Simulation summary

bare rutile TiO2(110), top Ti atom (originally bonded to 5 O) carrying 1 CH3COO (the surface has 1 H on its O atoms), 1.15 nm² cell; r2SCAN+rVV10 (remark: sensitive to the slab's thickness); q_Bader(Ti) 2.38 e; net Bader charge of all ligands -0.61 e; Δz(Ti), outward positive 0.17 angstrom; minimum bond length of the Ti atom to the surface 1.93 angstrom; N_b(Ti–surface), remaining 5